{"compound": "orthorhombic ordered Sr0.5Ca0.5Ag", "space_group": "Amm2, orthorhombic", "method": "r²SCAN", "modulus of rigidity [GPa]": 15.2, "tensile modulus [GPa]": 39.7, "Poisson coefficient": 0.30, "calculated density [g/cc]": 4.87, "modulus of hydrostatic compression [GPa]": 33.3, "universal anisotropy": 0.37}
{"compound": "tetragonal Al2AuIr2MnTi2", "space_group": "P-4m2, tetragonal", "system": "193Ir Mössbauer spectrum", "method": "r²SCAN", "average Mössbauer isomer shift (IS) referenced to iridium metal [mm/s]": 0.86}
{"compound": "triclinic K3Nd(C2O4)3·3H2O", "space_group": "P-1, triclinic", "method": "r2SCAN+rVV10 shifted to the HSE06 gap", "refractive index at 36° from [001] at a wavelength of 589 nm": 1.53, "refractive index at 589 nm in a direction 42° from the a axis": 1.58, "n(589 nm) at 32° from the b axis": 1.67}
{"compound": "monoclinic Ga2AuMg2", "space_group": "C2/m, monoclinic", "method": "r²SCAN", "(ρλ)_max (worst transport axis) [×10⁻¹⁶ Ω m²]": 23.3}
{"compound": "orthorhombic CuBa2Sb3", "space_group": "Fmmm, orthorhombic", "method": "r2SCAN+rVV10", "mean Bader charge on barium atoms [e]": 1.31, "mean Bader charge on copper atoms [e]": -0.27, "mean Bader charge on antimony atoms [e]": -0.78}
{"compound": "trigonal Hf6N", "space_group": "P-31m, trigonal", "method": "r²SCAN", "Hf 5d electron count per atom (filled states)": 2.9, "barycentre of the filled part of the Hf 5d band referenced to the Fermi energy [eV]": -1.69, "N 2p electron count per atom (filled states)": 4.1, "barycentre of the filled part of the N 2p band referenced to the Fermi energy [eV]": -5.17}
{"compound": "BaMgAg4In2", "space_group": "R-3m", "method": "r²SCAN", "real permittivity ε′ at 633 nm": -9.8, "absorptive part ε2 of the complex permittivity for 633 nm light": 13}
{"compound": "hexagonal IrZr3Sc3Te2", "space_group": "P-62m, hexagonal", "method": "r²SCAN", "volume per atom [Å^3/atom]": 21}
{"compound": "TaTe2", "space_group": "C2/m", "method": "r2SCAN+rVV10", "imaginary part of the dielectric constant due to interband transitions at 0.5 eV": 7.3, "imaginary part of the dielectric constant due to interband transitions at 0.75 eV": 11, "imaginary part of the dielectric constant due to interband transitions at 1 eV": 14, "imaginary part of the dielectric constant due to interband transitions at 1.25 eV": 14, "imaginary part of the dielectric constant due to interband transitions at 1.5 eV": 15, "imaginary part of the dielectric constant due to interband transitions at 2 eV": 9.9}
{"compound": "rhombohedral Sr3InB3O9", "space_group": "R-3, rhombohedral", "method": "r²SCAN", "modulus of rigidity [GPa]": 46.6, "tensile modulus [GPa]": 119, "Poisson coefficient": 0.28, "calculated density [g/cc]": 4.67, "modulus of hydrostatic compression [GPa]": 87.8, "universal anisotropy": 0.41}
{"compound": "triclinic C17H13CuIN3S", "space_group": "P-1, triclinic", "method": "r2SCAN+rVV10", "average Bader volume of N [Å3]": 13.1, "average Bader volume of H [Å3]": 6.6, "average Bader volume of Cu [Å3]": 15.3, "average Bader volume of C [Å3]": 10.6, "average Bader volume of S [Å3]": 30.2, "average Bader volume of I [Å3]": 53.7}
{"compound": "Na4NpS5", "space_group": "I4/m", "method": "r2SCAN shifted to the HSE06 gap", "refractive index in the long-wavelength limit": 2.51, "high-frequency relative permittivity": 6.30, "real part of the complex refractive index at 589 nm": 2.67, "birefringence Δn at long wavelengths": 0.032, "optical birefringence at 589 nm": 0.082, "direct-transition absorption onset at α = 1 × 10⁴ cm⁻¹ [eV]": 1.77}
{"compound": "monoclinic TaLaON2", "space_group": "P21/c, monoclinic", "method": "r²SCAN", "formation energy per atom [eV/atom]": -2.2}
{"compound": "rhombohedral Ti3LiCs2F12", "space_group": "R-3m, rhombohedral", "method": "r2SCAN+U", "μ_0M_s [T]": 0.12}
{"compound": "BaYPd2", "space_group": "P4/mmm", "method": "r²SCAN", "remark": "metallic, and in good metals electrons carry most of the heat", "bulk-to-shear modulus ratio": 2.60, "longitudinal sound velocity [km s⁻¹]": 3.43, "shear sound velocity [km s⁻¹]": 1.73, "Debye sound velocity vD [km s⁻¹]": 1.94, "T_Debye [K]": 197, "minimum lattice thermal conductivity κ_min [W/(m·K)]": 0.45}
{"compound": "orthorhombic HgCeTlSe3", "space_group": "Cmcm, orthorhombic", "method": "r2SCAN+rVV10", "formation energy per atom [eV/atom]": -1.1}
{"compound": "tetragonal CuPdSrAs2", "space_group": "P4/nmm, tetragonal", "method": "r²SCAN", "DOS at EF [per eV per atom]": 0.43}
{"compound": "orthorhombic Ga5ZnIr6", "space_group": "Immm, orthorhombic", "method": "r²SCAN", "C11 [GPa]": 377, "C12 [GPa]": 182, "C13 [GPa]": 184, "C22 [GPa]": 374, "C23 [GPa]": 181, "C33 [GPa]": 376}
{"compound": "orthorhombic ZrB", "space_group": "Pnma, orthorhombic", "method": "r²SCAN", "R at λ = 450 nm [%]": 42, "R at λ = 550 nm [%]": 42, "R at λ = 633 nm [%]": 43, "R at λ = 650 nm [%]": 44}
{"compound": "BaRh4Se8", "space_group": "C2/m", "method": "r²SCAN", "nearest-neighbour bond length d(Rh–Se) [Å]": 2.42, "nearest-neighbour bond length d(Ba–Se) [Å]": 3.26}
{"compound": "tetragonal Zn4PtNi2", "space_group": "I4/mmm, tetragonal", "method": "r²SCAN", "CIELAB lightness L*": 83, "CIE 1976 a* coordinate": 1, "CIELAB b*": 14, "C*": 14}
{"compound": "tetragonal Ru2NbLa", "space_group": "P4/mmm, tetragonal", "method": "r²SCAN", "average Bader volume of La [Å3]": 20.4, "average Bader volume of Nb [Å3]": 13.1, "average Bader volume of Ru [Å3]": 20.8}
{"compound": "tetragonal PtIrNi6", "space_group": "P4/mmm, tetragonal", "method": "r²SCAN", "C11 [GPa]": 318, "C12 [GPa]": 186, "C13 [GPa]": 186, "C33 [GPa]": 319, "C44 [GPa]": 130, "C66 [GPa]": 133}
{"compound": "trigonal InBiPbCl6", "space_group": "P-31c, trigonal", "method": "r2SCAN + SOC", "band gap Eg including spin-orbit coupling (r2SCAN) [eV]": 1.66}